First-principles data

crystal, space group, system, functional, remark, result
PtScY, No. 189, -, GGA-PBEsol, -, elastic stiffness constant C33 139.3 GPa; elastic stiffness constant C44 26.93 GPa; Poisson's ratio (Hill) 0.377; longitudinal wave velocity of the polycrystalline aggregate 3.966 km/s; isotropic aggregate VS 1.764 km/s; Debye characteristic temperature from elastic data 211.8 K
Ti6C3N2, C2/m, "(110) surface, 13.0 Å film", SG4, doubtful: it includes the strain energy of another functional's geometry, surface energy 3.01 J m-2
ilmenite-type zinc metatitanate, -, "Re atom occupying a Ti lattice site (ReTi), 1 of 8 replaced", HSE, -, unit cell dimension a 5.083 angstrom; unit cell dimension c 13.96 angstrom; average nearest-neighbor distance at the 6-coordinate dopant site 2.020 angstrom; change in average atomic volume 0.950 %
Co3Fe2Pd3, No. 156, -, GGA-PBEsol, -, formation energy 0.08 eV per atom
AuP4Sn5, No. 139, -, HSE, -, density of states N(E) averaged over approximately EF ± 0.2 eV 0.345 states/eV per atom
hexagonal magnesium boron nitride, -, "Ge atom occupying a N lattice site (GeN) (4-fold site), 1 of 18 replaced", PBEsol+SOC, -, total magnetic moment per cell 1.002 Bohr magnetons; max. atomic spin moment ms 0.277 Bohr magnetons; maximum absolute m_orb over all atomic sites 0.051 Bohr magnetons
Al2Co3Ti, No. 123, -, LDA, -, density of states N(E) averaged over approximately EF ± 0.2 eV 0.677 states/eV per atom; spin polarisation in the vicinity of the Fermi level 7.76 %; max. atomic spin moment ms 0.244 Bohr magnetons
CdCu2GeS2Te2, No. 42, "neutral Cd antisite on the Cu site (CdCu), 32 atoms per supercell", HSE, -, computed largest eigenvalue gap in the neighborhood of the Fermi level 0.624 eV; computed ε(lowest unoccupied) − ε(highest occupied) 0.000 eV
AgIrRu6, No. 123, "neutral vacancy on the Ag sublattice (VAg), vs. pure elements, 32 atoms/cell", MACE-MPA-0 (machine-learned potential), -, E_f 1.17 eV
Mg2YSi2, P4/mmm, -, LAK, -, density of states N(E) averaged over approximately EF ± 0.4 eV 0.295 states/eV per atom
S3TaTeW, -, "Br atom occupying a Te lattice site (BrTe) in a sheet, 1 of 6 replaced", r²SCAN, -, unit cell dimension a 3.283 angstrom; lattice parameter b 5.802 angstrom; vertical distance between the top and bottom atoms 3.655 angstrom; average nearest-neighbor distance at the 3-coordinate dopant site 2.641 angstrom; relative change in area per atom 0.266 %
Ta5Nb4Pt, P4/mmm, -, GGA-PBEsol, without LO-TO splitting, highest-frequency Γ mode without LO–TO splitting 218 cm⁻¹
Ti3VN4, Cmmm, -, MS0, -, density of states N(E) averaged over approximately EF ± 0.4 eV 0.469 states/eV per atom
copper molybdate-III, No. 2, "(010) surface plane, 14.5 Å thick film", BLYP, not the ground state, density of states N(E) averaged over approximately EF ± 0.2 eV 0.323 states/eV per atom; spin polarisation in the vicinity of the Fermi level -27.50 %; max. atomic spin moment ms 0.570 Bohr magnetons
SiSn, No. 156, "Bi atom occupying a Sn lattice site (BiSn) (site 1 of 4), 1 of 16 replaced", HSE, -, computed ε(lowest unoccupied) − ε(highest occupied) 0.000 eV
GeRu2Si, No. 225, "neutral Ge antisite on the Ru site (GeRu), 32 atoms per supercell", HSE, -, density of states N(E) averaged over approximately EF ± 0.4 eV 0.222 states/eV per atom
BeTe3Zn2, -, "film with its surfaces parallel to the (100) planes, roughly 8 Å in thickness, corresponding to a {110} face of the cubic parent", HSE, -, electron affinity χ 2.98 eV
α′-Ag3In, -, "Al atom occupying an In lattice site (AlIn), 1 of 8 replaced", HSE03, doubtful, density of states N(E) averaged over approximately EF ± 0.4 eV 0.294 states/eV per atom
Ga2Al5N7, Imm2, "C substituting for N (site 2 of 4), 7.14% C", HISS, -, computed ε(lowest unoccupied) − ε(highest occupied) 2.079 eV; total magnetic moment per cell 1 Bohr magnetons; max. atomic spin moment ms 0.502 Bohr magnetons
Cu9Hf2Sc, No. 12, "Pd atom occupying a Cu lattice site (PdCu) (site 3 of 3), 1 of 27 replaced", r²SCAN, -, substitution energy E_sub -0.73 eV
GaNiPt, No. 2, -, HSE, -, computed band gap 0.00 eV
Zr4AuGaN2, P-6m2, -, PET-OMAD-S (machine-learned potential), without LO-TO splitting, highest-frequency Γ mode without LO–TO splitting 530 cm⁻¹
InRu4Sc5, No. 123, -, GGA-PBEsol, -, density of states N(E) averaged over approximately EF ± 0.2 eV 0.625 states/eV per atom; G_Hill 54.41 GPa; VRH Young's modulus 142.3 GPa; elastic stiffness constant C11 235.6 GPa; elastic stiffness constant C12 82.12 GPa; elastic stiffness constant C13 85.54 GPa
tiemannite (mercury selenide), -, "Sn atom occupying a Se lattice site (SnSe), 12.5% Sn substitution", r2SCAN+D3(BJ), doubtful, total magnetic moment per cell 0.312 Bohr magnetons; max. atomic spin moment ms 0.060 Bohr magnetons